DFT results

[MACE-MPA-0 (machine-learned potential)] tetragonal SmMnGe in P4/nmm: lowest optical-branch frequency at the BZ center (negative for an imaginary mode) = 80.16 cm-1
[MACE-MPA-0 (machine-learned potential)] rhombohedral Hf3Cr2C2N3 in R3m: bulk modulus B0 = 236 GPa
[r2SCAN meta-GGA] Ta2CrFeRu2 in C2/m, +3% uniaxial strain along [100] (remark: doubtful): mean density of states in a window of roughly ±0.2 eV centred on EF = 1.095 states/eV per atom, DOS spin polarization near EF = -17.73 %, largest local magnetic moment (spin contribution) = 2.558 μ_B, total energy per atom referenced to zero strain = 6.239 meV/atom, uniaxial stress (+ tensile, − compressive) = 4.616 GPa
[PET-OMat-S (machine-learned potential)] CoRhAl in P3m1 (remark: without LO-TO splitting): highest optical phonon frequency at Γ = 373 cm-1
[DFT (PBEsol)] orthorhombic Nb2MoO8 in Cmm2, at a pressure of 5 GPa: me* = 1.16 m0
[DFT-LDA] trigonal Na2IrF6 in P-31m, at a pressure of 5 GPa (remark: doubtful: it relaxed to a cell whose proportions differ from the given one's by over 8%): net magnetic moment μ = 0.10 Bohr magnetons per atom
[r²SCAN+rVV10] trigonal ZrMoSnS6 in P3m1: volume = 21.1 A^3/atom
[SevenNet-l3i5 (machine-learned potential)] orthorhombic Na2CdBr4 in Cmmm, uniaxial strain ∥ [001]: -1.5%: total energy per atom referenced to zero strain = 0.589 meV/atom, uniaxial stress (+ tensile, − compressive) = -0.410 GPa